formula, space group, system, theory, remark, result
monoclinic Ga₂O₃, -, "magnesium at the gallium position complexed with a gallium interstitial (Mg_Ga–Gaᵢ), charge +1, spin 1/2, on the Ga site with 6 O at a mean 2.00 Å, about C1 symmetry, nucleus: O with 2 Ga at 1.82 Å and 1 Mg at 2.05 Å, 2.92 Å from the atom with the most spin", PBEsol on HSE06 geometries, this charge is never the stable one, isotropic ¹⁷O hyperfine coupling a -67.9 MHz; axial ¹⁷O hyperfine coupling b (A∥ = a + 2b) -12.1 MHz; quadrupole coupling eQVzz/h of ¹⁷O 4.60 MHz; net spin on the atom (in its Voronoi cell) 0.083 electrons
hexagonal Ru, "P6₃/mmc, no. 194", "Os on Ru's site at the basal ⟨a⟩ edge dislocation, b = 1/3⟨11-20⟩, line direction ⟨1-100⟩, slip plane (0001), one defect per 9.3 Å of dislocation line", PBEsol, -, distance from Os to its nearest atom (in the bulk) 2.63 Å; Löwdin charge of Os (in the bulk) 0.24 e
AlN(10-10) with 1 ML OH atop surface Al and 1 ML H atop surface N (one per site), -, "gain peak (mostly the C-H stretch of CH3 bonded to N; the lower in wavenumber of 2 such) in the infrared difference spectrum (after less before, reacting groups only, field normal to the surface, 20 cm-1 line width) of the step O-H* + Hf(NMe2)4 → O-Hf(NMe2)3* + HNMe2, cell covering 0.9 square nanometres", r2SCAN+rVV10, noisy force constants; the product may have lower forms, harmonic wavenumber 2950 cm-1
aqueous GeF3-NHGe(OH)3, -, before any attack on the bond shown by the dash, ωB97M-V/SMD//B3LYP-D4, -, Ge-N Wiberg bond order (bond to the leaving group) 0.92; intrinsic atomic orbital charge on the central Ge 1.94 e; intrinsic atomic orbital charge on the leaving N -1.10 e; HOMO energy -10.963 eV; LUMO energy (may be a diffuse state) 0.204 eV
HCl on the Al-terminated (110) surface of Al₃Ta precovered with 8.6 Cl/nm², -, 1.4 nm² of surface per periodic cell, rev-vdW-DF2, this method missed its lab check on clean surfaces; the surface itself rearranges; the layer has a lower arrangement that the search missed; may include a further rebuilding of the surface, adsorption energy (negative if bound) -0.27 eV; change in adsorption energy from the clean surface (positive if weaker) 0.01 eV
tetragonal Ti₂CN, "I4₁/amd, no. 141", "palladium diffusion by exchange with a vacancy, ordered alloy, substitutional on the Ti site, paired with a Ti vacancy", r2SCAN, not checked against measurements, solute-vacancy binding energy (positive if they attract) 0.26 eV
InF₃(01-12), -, "ligand transfer F* + Ga(CH3)3 → CH3* + GaF(CH3)2, which hands CH3 to a top In atom (originally bonded to 6 F), simulation cell with a 1.17 nm² cross-section parallel to the surface", r2SCAN+rVV10, the saddle may be that of another motion, Bader charge of the reacting In atom at the transition state 1.95 e; Bader charge of the reacting F atom at the transition state -0.77 e; Bader charge of the reacting Ga atom at the transition state 1.45 e; Bader charge of the reacting C atom at the transition state -0.37 e
cyclo-C(CH₂CH₃)CH₂CH₂CH₂CH adsorbed on Rh(100), -, -, optB88-vdW//rev-vdW-DF2, the same calculation in rev-vdW-DF2 missed its lab check, adsorption energy (negative if bound) -1.63 eV; formation energy (against CH4(g) and H2(g)) 4.25 eV